1. beta-Sn, uniaxial strain ∥ [100]: +1.5%, transverse dimensions constant: r2SCAN+rVV10 DOS near E_F (about ±0.2 eV) 0.445 states/eV per atom, mean Fermi velocity ⟨v_F⟩ 13.25 10⁵ m/s, energy relative to the unstrained structure 1.569 meV atom⁻¹, uniaxial stress (+ tensile, − compressive) 1.245 GPa